{"compound": "m-hafnium dioxide", "system": "Tc at the Hf position, net spin moment: 2 μB for charge -1, 1 μB for charge -2", "method": "HISS", "remark": "the host also self-traps holes; such values missed their lab check", "Eem for hole capture at q = -2 (vertical, if radiative) [eV]": 4.59, "vertical photoionization energy for hole emission from charge state -1 [eV]": 6.45}